{"formula": "amorphous Al2O3 with 7.2 OH per nm²", "case": "surface Al atom (bonded to 5 O, and to N of the adsorbate; 1.9 Å below the adsorbate-free surface's top heavy atom) beside intact adsorbed (3-aminopropyl)triethoxysilane, coverage 0.45 per nm²", "xc": "r²SCAN ΔSCF on r²SCAN+rVV10 geometries", "remark": "its lab check passed, but had no case like this; one small patch, and a learned potential made the glass; the surface is metastable, as it has a lower form", "XPS chemical shift of Al 2p3/2 from the substrate component [eV]": 0.39, "initial-state component of the Al 2p3/2 binding energy shift with respect to the substrate line [eV]": 0.34, "relaxation contribution to the Al 2p3/2 chemical shift with respect to the substrate peak [eV]": 0.05}
{"formula": "F-covered AlN(0001) (3 F per 4 topmost Al)", "case": "surface Al atom (bonded to 3 N; 1.9 Å below the adsorbate-free surface's top heavy atom) beside intact adsorbed InMe3, adsorbed at a surface density of 1.00 × 10¹⁴ per cm²", "xc": "PBEsol ΔSCF on r²SCAN+rVV10 geometries", "remark": "its lab check passed, but had no case like this; the slab has an unscreened polarization field; partly dissociated, with a bond stretched by over 18%; the slab's own field lowers the top's lines by roughly 0.55 eV against the substrate's; at best metastable, as a reacted form is lower; a bond of the surface opens", "XPS chemical shift of Al 2p3/2 from the substrate component [eV]": 0.55}